First-principles data

PBEsol gives Ba1 Cl2 (Pnma) (-2.25% biaxial strain parallel to (100), zero out-of-plane strain) a static dielectric constant κ of 9.1. Experimentally, unstrained Ba1 Cl2 (Pnma) has a static permittivity of 11.4 (293 K, anhydrous).